DFT results

orthorhombic FrGaP (Immm) by PBEsol => energy of formation -0.31 eV/atom
monoclinic SrV3O8 (C2/m), (100) face, 4.3 Å thick layer by r²SCAN+SOC => computed band gap 0.42 eV
cubic Cm3CdO4 (Pm-3m) by r2SCAN (remark: not the ground state; doubtful) => density of states within about 0.4 eV of the Fermi level 0.443 states/eV per atom, spin polarisation near the Fermi level -32.71 %
monoclinic Ta2PdS6 (C2/m), point defect C(S) (site 3 of 3), 1 out of 18 by LDA (remark: doubtful: it includes the strain energy of another functional's geometry) => substitution energy 4.02 eV
trigonal InSiO3 (P-31m) by HSE06 => volume 13.3 Å³/atom
monoclinic Ga2AlAsTe3 (Cm) by HSE06 => lattice constant a 13.75 Å, lattice constant b 4.122 Å, lattice constant c 7.208 Å, density 5.134 g/cm³, mean distance to the nearest neighbour 2.542 Å, β of the conventional cell 98.85 °
Ta4CN3 (P-6m2), (11-20) surface, 4.4 Å film by r²SCAN+SOC => work function 4.24 eV
orthorhombic CaTiN2 (Pmmn), (100) face, 7.2 Å thick layer by HSE06 => surface energy 1.26 J/m2